{"compound": "the reaction Ru(acac)2(CO)2* + O* → Ru(CH3C(O)CHC(CH2)O)(acac)(CO)2* + OH* on Ru(0001)", "system": "acac: acetylacetonate", "method": "optB88-vdW//rev-vdW-DF2", "remark": "the same calculation in rev-vdW-DF2 missed its lab check", "activation barrier from the separately adsorbed reactants [eV]": 1.12}
{"compound": "amorphous In-Ga oxide (In:Ga = 2:1)", "system": "O atom (bonded to 3 In and 1 Ga; 3.51 Å from the defect) at an O vacancy holding one H (charge +1; as H on metal; the missing O was bonded to 2 In and 1 Ga; nearest metals In at 2.0 Å, In at 2.1 Å, Ga at 2.8 Å, In at 3.1 Å and Ga at 3.2 Å)", "method": "DFT (r2SCAN)", "remark": "not checked against measurements; a learned potential made the glass; includes a lasting rearrangement of the glass; without the cell's charged background, about 0.2 eV higher per unit of positive charge; with the core hole its sign may differ", "initial-state O 1s binding-energy shift (relative to its element's mean in the defect-free film) [eV]": 0.11, "initial-state O 1s binding-energy shift (relative to the same atom without the defect) [eV]": -0.22}
{"compound": "Si4O5N2/Si(001)", "system": "Si dangling bond (backed by three Si, a model of the Pb1 centre) with added H near the interface, Si side of interface 2, d = 1.1 Å", "method": "HISS", "remark": "one site in one model; a lower structure may be missing; the same calculation in HSE06 missed its lab check", "passivation reaction energy (negative if exothermic) exchanging atoms with H2 molecules (Fermi level at mid-gap of Si) [eV]": -1.14}
{"compound": "an adatom of Al on free-standing monolayer phosphorene", "method": "hybrid DFT (HSE06)", "remark": "not checked against measurements", "binding energy of the free neutral atom to the sheet (positive if bound) [eV]": 1.76}
{"compound": "amorphous Ga-Zn oxide (Ga:Zn = 1:1)", "system": "O atom (neighbours Ga at 1.83 Å (which has 4 O), Zn at 1.88 Å (3 O), Zn at 2.02 Å (4 O); 2.81 Å from the defect) at an O vacancy (charge +1; the missing O was bonded to 2 Ga and 1 Zn; nearest metals Zn at 1.5 Å, Ga at 1.8 Å, Ga at 3.0 Å, Ga at 3.1 Å and Ga at 3.3 Å)", "method": "LAK on r2SCAN geometries", "remark": "not checked against measurements; a learned potential made the glass; this form is never the stable one in HSE06", "isotropic ¹⁷O hyperfine coupling [MHz]": -91.0, "principal ¹⁷O hyperfine value (smallest in size) [MHz]": -74.0, "principal ¹⁷O hyperfine value (middle in size) [MHz]": -75.0, "principal ¹⁷O hyperfine value (largest in size) [MHz]": -126}
{"compound": "am-InGaZnO4", "system": "In atom (bonded to 5 O; to 6 O without the defect; 2.94 Å from the defect) at interstitial H (charge -1; as a hydroxyl; nearest metals Ga at 2.2 Å, Zn at 2.4 Å, Ga at 2.4 Å, In at 2.9 Å and Ga at 3.0 Å)", "method": "HSE06 on r2SCAN geometries", "remark": "such values missed their lab check, which had only other elements; a learned potential made the glass; metals trap two of the electrons, and in HSE06 such forms are almost never as stable as charge +1; includes a lasting rearrangement of the glass", "quadrupole coupling C_Q of ¹¹⁵In [MHz]": -197}
{"compound": "wurtzite BeO", "system": "C_{Be} defect, charge state +2, free-carrier scattering neglected, defect concentration 1 × 10²⁰ cm⁻³", "method": "r2SCAN + T-matrix and Boltzmann transport", "remark": "this method missed its lab check on dopants that give free carriers; the defect's scattering is probably a little low", "mean phonon-defect scattering rate from the force-constant change alone (3 THz) [ns⁻¹]": 0.19, "mean phonon-defect scattering rate from the force-constant change alone (4 THz) [ns⁻¹]": 0.72, "mean phonon-defect scattering rate from the force-constant change alone (6 THz) [ns⁻¹]": 5.7, "mean phonon-defect scattering rate from the force-constant change alone (8 THz) [ns⁻¹]": 33, "mean phonon-defect scattering rate from the force-constant change alone (12 THz) [ns⁻¹]": 170, "mean phonon-defect scattering rate from the force-constant change alone (16 THz) [ns⁻¹]": 220}
{"compound": "dissociative attachment process e + MoClBr3 → Br⁻ + MoClBr2 in the gas phase", "method": "PBE0-D3(BJ)//ωB97X-D3(BJ)", "remark": "not checked against measurements", "thermochemical threshold energy at 0 K [eV]": -0.38}